PBEsol on r2SCAN geometries run on Nb2N (space group P-31m), Pd on N's site, the lowest of the inequivalent sites, rich limits set by the pure elements or spontaneous vacancies, ignoring other compounds (remark: not checked against measurements) finished: defect formation energy of dissolved Pd, Nb-rich chemical potentials, bulk Pd reference = 4.25 eV, defect formation energy of dissolved Pd, N-rich chemical potentials, bulk Pd reference = 7.46 eV
r²SCAN run on V2AlC (space group P63/mmc), interstitial Nb (remark: not checked against measurements; it pushes an atom of V off its site) finished: Nb defect formation energy (reference: elemental bulk Nb) = 4.21 eV
RPBE on r2SCAN geometries run on Al (space group Fm-3m), substitutional sodium atom (remark: not checked against measurements) finished: Na defect formation energy (reference: elemental bulk Na) = 1.01 eV
PBEsol on r2SCAN geometries run on Ni2Si (space group Pnma), cobalt incorporated on the nickel sublattice, energetically preferred site among the inequivalent ones (remark: not checked against measurements) finished: heat of solution of cobalt (references: bulk Co and bulk Ni) = 0.02 eV
r2SCAN+rVV10 run on GeSe2 (amorphous), one H2 molecule, lowest-energy site in one cell, centered 3.56 Å from the nearest atom of the pristine glass, shortest contact H–Se 3.33 Å (remark: not checked against measurements; a learned potential made the glass) finished: ΔE_sol (free gas → dissolved state, negative if exothermic) = -0.12 eV, ZPE term in the dissolution energy = 0.04 eV
RPBE on r2SCAN geometries run on added Hf atom in a-Ta4N, optimized from starting points in the largest free-volume pockets, avg. over sites (remark: not checked against measurements; a learned potential made the glass) finished: solution energy with respect to elemental bulk Hf = 0.14 eV
r²SCAN run on Si2Ti (space group Cmcm), zirconium incorporated on the titanium sublattice, chemical potentials bounded by the elemental phases or spontaneous vacancy formation, competing compounds not considered (remark: not checked against measurements) finished: defect formation energy of dissolved Zr, Ti-rich chemical potentials, bulk Zr reference = -0.21 eV, defect formation energy of dissolved Zr, Si-rich chemical potentials, bulk Zr reference = -1.62 eV
RPBE on r2SCAN geometries run on N3Ta4 (space group I4/mmm), germanium incorporated on the nitrogen sublattice, vacancy-ordered rock-salt structure, lowest-energy inequivalent site (remark: not checked against measurements) finished: dissolution energy of Ge with bulk Ge and N2 as reference states = 5.47 eV
RPBE on r2SCAN geometries run on added V atom in a-Ta40W35Si25, optimized from starting points in the largest free-volume pockets, avg. over sites (remark: not checked against measurements; a learned potential made the glass; the glass settled further at some sites) finished: solution energy with respect to elemental bulk V = 0.57 eV
RPBE on rescaled r2SCAN geometries run on HfN (space group Fm-3m), one I atom captured by the Hf monovacancy, 6 N and 12 Hf around the I atom, energy to form the vacancy counted, I2 gas as the I source, removed Hf placed in a pure Hf reservoir (remark: not checked against measurements) finished: solution energy E_sol excluding zero-point energy = 8.38 eV, solution energy E_sol with r²SCAN ZPE = 8.40 eV
optB86b-vdW on r2SCAN geometries run on NbB2 (space group P6/mmm), Si on Nb's site (remark: not checked against measurements) finished: heat of solution of silicon (references: bulk Si and bulk Nb) = 4.71 eV
r2SCAN on r2SCAN+rVV10 geometries run on amorphous TiSi2O6, one Cl2 molecule, at one cell's lowest site, centred 3.06 Å from the nearest atom of the undisturbed glass, closest contact Cl to O 2.50 Å (remark: not checked against measurements; a learned potential made the glass; for the intact gas, which may also react with the glass) finished: ΔE_sol (free gas → dissolved state, negative if exothermic) = 0.03 eV
PBEsol on r2SCAN geometries run on AlCTi2 (space group P63/mmc), chromium incorporated on the titanium sublattice (remark: not checked against measurements) finished: heat of solution of chromium (references: bulk Cr and bulk Ti) = 1.18 eV
RPBE on r2SCAN geometries run on CHf (space group Fm-3m), cadmium in an interstitial position (remark: not checked against measurements; it pushes an atom of C off its site) finished: Cd defect formation energy (reference: elemental bulk Cd) = 9.09 eV
PBEsol on r2SCAN geometries run on added Al atom in a-Ti35Al15N50, optimized from starting points in the largest free-volume pockets, avg. over sites (remark: not checked against measurements; a learned potential made the glass) finished: solution energy with respect to elemental bulk Al = 0.05 eV
RPBE on r2SCAN geometries run on IrSi (space group Pnma), aluminum incorporated on the silicon sublattice, chemical potentials bounded by the elemental phases or spontaneous vacancy formation, competing compounds not considered (remark: not checked against measurements) finished: defect formation energy of dissolved Al, Ir-rich chemical potentials, bulk Al reference = -1.13 eV, defect formation energy of dissolved Al, Si-rich chemical potentials, bulk Al reference = 0.20 eV